crystal	space group	case	theory	remark	heat of formation [eV per atom]
Ti₂Mo₂C₃N	R3̄m	-	HSE	-	-0.70
CsPdBr₃	P6₃/mmc	-	WC	doubtful: it includes the strain energy of another functional's geometry	-1.14
Pb4SSeTe2	Imma	Imma order with 62% unlike pairs	r²SCAN	-	-0.55
Ti2SiPTe2	P-4m2	-	r2SCAN+rVV10	-	-0.80
CaBiF6	C2/m	-	DFT-LDA	-	-3.03
RbCaSbBr₆	P3̄1c	-	r2SCAN+rVV10	doubtful: it includes the strain energy of another functional's geometry	-1.70
NbPt₅Zn₂	I4/mmm	-	PET-OMAD-S (machine-learned potential)	-	-0.60
TiPtRu2Si4	Pm	-	MACE-MPA-0 (machine-learned potential)	-	-0.61